{"compound": "orthorhombic LaInO3", "space_group": "Pnma", "system": "(100) surface", "method": "band alignment (HSE06, as a correction to r2SCAN+rVV10)", "remark": "about 0.4 eV less on a face of like energy", "minimum band offset relative to CdTe (HSE06) [eV]": 0.97, "HSE06 valence band offset (hole barrier) from CdTe at the most stable surface [eV]": 0.97}
{"compound": "GaInSe3 (11-20) surface", "space_group": "P6_1", "method": "band alignment (HSE06, as a correction to r2SCAN+rVV10)", "remark": "about 0.3 eV more on a face of like energy", "minimum band offset relative to CdTe (HSE06) [eV]": 0.05, "electron injection barrier from CdTe at the most stable face (HSE06) [eV]": 0.05}
{"compound": "AlO3V (01-12) surface", "space_group": "R-3", "method": "band alignment (HSE06, as a correction to r2SCAN+rVV10)", "minimum band offset relative to CdTe (HSE06) [eV]": -0.24, "HSE06 valence band offset (hole barrier) from CdTe at the most stable surface [eV]": -0.24, "electron injection barrier from CdTe at the most stable face (HSE06) [eV]": 1.05}
{"compound": "palladium selenate (110) surface", "space_group": "C2/c", "method": "band alignment (HSE06, as a correction to r2SCAN+rVV10)", "minimum band offset relative to CdTe (HSE06) [eV]": -0.50, "HSE06 valence band offset (hole barrier) from CdTe at the most stable surface [eV]": 2.08, "electron injection barrier from CdTe at the most stable face (HSE06) [eV]": -0.50}